Crystal & Space group & Functional & Mean atomic volume [Å³/atom] \\
\hline
LaNiRhAsP & No. 129 & r2SCAN & 16.8 \\
Sc$_{3}$Co$_{2}$Ge$_{7}$ & No. 65 & r2SCAN & 16.7 \\